Calculated properties

CdO, (110)-oriented film, film thickness ~8 Å by DFT (PBEsol) (remark: doubtful) -> density of states within about 0.2 eV of the Fermi level 0.162 states/eV per atom
MoReS8Ta2 (space group Cm), two-dimensional crystal, 2 layers thick by vdW-DF -> work function 5.68 eV
GeNi2Si (0 1 0) (space group P21/m), 5.1 Å thick by WC -> work function 4.42 eV
Ge2N2O (0 1 0) (space group Cmc21), 11.6 Å thick by SevenNet-0 (machine-learned potential) -> surface energy 1.46 J/m2
C2NbSc (11-20) (space group R-3m), 9.6 Å thick by DFT (PBEsol) -> work function 3.53 eV
GeS2Sn (0 1 0) (space group Cm), 5.8 Å thick by HSE06@PBE -> electron affinity 3.78 eV
zinc-blende AsGa, Te dopant on an As site (Te(As)), 1 of 16 replaced by PET-OMAD-S (machine-learned potential) -> substitution energy 0.22 eV
S3Sc4Se3, neutral Se on the S site (Se(S)) (6-fold site) in a sheet, supercell size: 20 atoms by DFT (PBE) -> ionization energy 6.42 eV
zinc-blende AlSb (1 1 0), 6.6 Å thick by DFT (PBE) -> surface energy 0.58 J/m2
CoCuSi4 (space group R-3m) by SevenNet-0 (machine-learned potential) (remark: doubtful: it relaxed to a cell whose proportions differ from the given one's by over 8%) -> lowest optical phonon at the zone centre (negative if imaginary) 73.15 cm⁻¹
2H-Te2W, two-dimensional crystal, 2 layers thick by HSE06@PBE -> electron affinity 3.34 eV
Hg3SI (space group Pm-3m) by PET-OMAD-S (machine-learned potential) -> volume 29.0 Å³/atom
AsGa2In3P4 (space group R3m) by DFT (LDA) (remark: doubtful: it includes the strain energy of another functional's geometry) -> energy of formation -0.24 eV/atom
BaCa2OPb (space group P4/mmm) by DFT (PBEsol) (remark: doubtful: the cell and its end members may not have kept one structure) -> energy of mixing from Ba3PbO and Ca3PbO in the Pm-3m structure 96.60 meV/atom
GeO7Sc2Si (space group Cm) by DFT (PBE) -> volume 12.3 Å³/atom
CdI2-type HfS2, two-dimensional crystal, 2 layers thick by hybrid DFT (HSE06) -> ionization energy 6.97 eV
L12 Ag3In by PBE+D3(BJ) -> density of states within about 0.2 eV of the Fermi level 0.306 states/eV per atom, mean Fermi velocity 12.32 10⁵ m/s
Bi2GeS2Te2, P dopant on a S site (P(S)) (6-fold site) in a sheet, 1 of 8 replaced by PET-OMat-S (machine-learned potential) -> substitution energy 1.10 eV
Mg4PdZn (1 0 0) (space group C2/m), 15.1 Å thick by DFT (PBEsol) -> work function 2.58 eV
C2TaZr (space group P4/mmm) by PET-OMAD-S (machine-learned potential) -> shear modulus (Hill average) 161.7 GPa, Young's modulus (Hill average) 402.2 GPa, energy of mixing from ZrC and TaC in the Fm-3m structure -39.68 meV/atom, Poisson's ratio (Hill average) 0.244, longitudinal speed of sound in a polycrystal 6.741 km/s, transverse speed of sound in a polycrystal 3.923 km/s
MoS6W2 (space group Cm) by MACE-MPA-0+D3(BJ) (machine-learned potential) -> volume 17.6 Å³/atom
wurtzite ZnTe (space group P63mc), (10-10) surface, 11.3 Å film by DFT (PBE) -> ionization energy 5.21 eV; vs measured: ZnTe (phase not stated): ionisation energy = 5.76 eV (photothreshold)
GeSSeSn (space group Pm), two-dimensional crystal, 2 layers thick by DFT (LDA) (remark: doubtful) -> mean electron mass 0.48 m_e
Hf2LuZr (space group P-6m2) by DFT (PBEsol) -> elastic constant C13 53.83 GPa, elastic constant C33 171.0 GPa, elastic constant C44 47.52 GPa, Poisson's ratio (Hill average) 0.259, longitudinal speed of sound in a polycrystal 3.778 km/s, transverse speed of sound in a polycrystal 2.155 km/s